DFT results

We ran HSE06 on a learned potential's paths on migration of the copper interstitial in Cu2CdSiTeSe3 (Cm) (ion charge: 1, path: the easiest) and found that its migration energy barrier is 0.20 eV.
When migration of the helium interstitial in ordered zinc blende Si0.5Ge0.5 (neutral) is calculated with RPA+ on HSE06's orbitals, the three-dimensional diffusion barrier is 0.72 eV.
When migration of the palladium interstitial in zinc blende boron nitride (neutral) is calculated with RPA+ on r²SCAN's orbitals (remark: this method missed its lab check), the three-dimensional diffusion barrier is 2.23 eV.
We ran DFT (r2SCAN) on migration of the helium interstitial in zinc blende boron monoarsenide (F-43m) (neutral) and found that its three-dimensional migration energy is 1.27 eV.
When migration of the boron interstitial in zircon-type hafnium(IV) silicate (+3 charge state) is calculated with RPA+ on HSE06's orbitals (remark: this method missed its lab check), the ΔE_m ([0 0 1] direction) is 0.61 eV.
When migration of the iron interstitial in rutile tin(IV) oxide (P4_2/mnm) (+3 charge state, unpaired electrons: 5) is calculated with hybrid DFT (HSE06), the barrier to migration in the [0 0 1] direction is 0.24 eV.
When migration of the chromium interstitial in zinc blende aluminium arsenide (+1 charge state, unpaired electrons: 5) is calculated with hybrid DFT (HSE06), the three-dimensional diffusion barrier is 0.71 eV.
When V_B migration in MAB phase manganese aluminium boride (path: the easiest) is calculated with r²SCAN on a learned potential's paths, the migration energy barrier is 0.79 eV.